Calculated properties

According to Boltzmann equation in r²SCAN, Cu1 In1 S5 Zn3 (C222₁) (temperature: 300) has a lattice thermal conductivity (κxx + κyy + κzz)/3 at 300 K (r2SCAN, BTE) of 12.00 W/m·K, a smallest eigenvalue of the κL tensor at 300 K (r2SCAN-BTE) of 10.77 W/m·K, a κL anisotropy (max/min) at 300 K from the r²SCAN phonon BTE of 1.21 and a mean phonon Γ/ω (r2SCAN, 300 K) of 1.7 %.
At the Boltzmann equation in r²SCAN level, Be1 P4 Si2 Zn1 (I4̄2m) (temperature: 300) shows a lattice thermal conductivity (κxx + κyy + κzz)/3 at 300 K (r2SCAN, BTE) of 46.65 W/m·K, a smallest eigenvalue of the κL tensor at 300 K (r2SCAN-BTE) of 41.18 W/m·K, a κL anisotropy (max/min) at 300 K from the r²SCAN phonon BTE of 1.20, an average frequency-normalised phonon linewidth at 300 K (Boltzmann transport, r2SCAN) of 0.37 % and an off-diagonal fraction κOD/κL at 300 K (BTE, r2SCAN) of 0.27 %.
At the Boltzmann equation in r²SCAN level, Si1 Te4 Zn2 (Pnma) (temperature: 300, grain: 20) shows a lattice thermal conductivity (κxx + κyy + κzz)/3 at 300 K (r2SCAN, BTE) of 1.68 W/m·K, a smallest eigenvalue of the κL tensor at 300 K (r2SCAN-BTE) of 1.41 W/m·K, a κL anisotropy (max/min) at 300 K from the r²SCAN phonon BTE of 1.34, an average frequency-normalised phonon linewidth at 300 K (Boltzmann transport, r2SCAN) of 1.60 %, an off-diagonal fraction κOD/κL at 300 K (BTE, r2SCAN) of 6.55 % and a direction-averaged κL (r2SCAN, 300 K, 20 nm grains) of 0.672 W/m·K.
At the Boltzmann equation in r²SCAN level, Cd2 S4 Si1 (I4̄2m) shows a lattice thermal conductivity (κxx + κyy + κzz)/3 at 300 K (r2SCAN, BTE) of 4.30 W/m·K, a smallest eigenvalue of the κL tensor at 300 K (r2SCAN-BTE) of 3.74 W/m·K, a κL anisotropy (max/min) at 300 K from the r²SCAN phonon BTE of 1.45, an average frequency-normalised phonon linewidth at 300 K (Boltzmann transport, r2SCAN) of 1.86 % and an off-diagonal fraction κOD/κL at 300 K (BTE, r2SCAN) of 1.57 %.
At the Boltzmann equation in r²SCAN level, As1 S1 Sc1 (Pnma) (temperature: 300) shows a lattice thermal conductivity (κxx + κyy + κzz)/3 at 300 K (r2SCAN, BTE) of 4.58 W/m·K, a minimum over directions of the r2SCAN lattice thermal conductivity (LTC) at 300 K of 1.95 W/m·K, a ratio of the largest to the smallest principal lattice thermal conductivity at 300 K calculated with r2SCAN of 3.96, a mean phonon Γ/ω (r2SCAN, 300 K) of 1.2 % and an off-diagonal fraction κOD/κL at 300 K (BTE, r2SCAN) of 3.89 %.
At the Boltzmann equation in r²SCAN level, S1 Te1 Zn2 (I4̄2d) (temperature: 300) shows a lattice thermal conductivity (κxx + κyy + κzz)/3 at 300 K (r2SCAN, BTE) of 14.30 W/m·K, a smallest eigenvalue of the κL tensor at 300 K (r2SCAN-BTE) of 14.19 W/m·K, a κL anisotropy (max/min) at 300 K from the r²SCAN phonon BTE of 1.02, an average frequency-normalised phonon linewidth at 300 K (Boltzmann transport, r2SCAN) of 1.52 % and an off-diagonal fraction κOD/κL at 300 K (BTE, r2SCAN) of 0.96 %.
At the Boltzmann equation in r²SCAN level, Cu1 O3 Ta1 (C2/m) (temperature: 300) shows a lattice thermal conductivity (κxx + κyy + κzz)/3 at 300 K (r2SCAN, BTE) of 3.09 W/m·K, a smallest eigenvalue of the κL tensor at 300 K (r2SCAN-BTE) of 1.80 W/m·K, a κL anisotropy (max/min) at 300 K from the r²SCAN phonon BTE of 2.75, an average frequency-normalised phonon linewidth at 300 K (Boltzmann transport, r2SCAN) of 3.18 % and an off-diagonal fraction κOD/κL at 300 K (BTE, r2SCAN) of 10.12 %.
According to Boltzmann equation in r²SCAN, disodium sulfite (P3̄) has a lattice thermal conductivity (κxx + κyy + κzz)/3 at 300 K (r2SCAN, BTE) of 1.19 W/m·K, a smallest eigenvalue of the κL tensor at 300 K (r2SCAN-BTE) of 0.92 W/m·K, a κL anisotropy (max/min) at 300 K from the r²SCAN phonon BTE of 1.45, an average frequency-normalised phonon linewidth at 300 K (Boltzmann transport, r2SCAN) of 7.60 % and an off-diagonal fraction κOD/κL at 300 K (BTE, r2SCAN) of 39.03 %.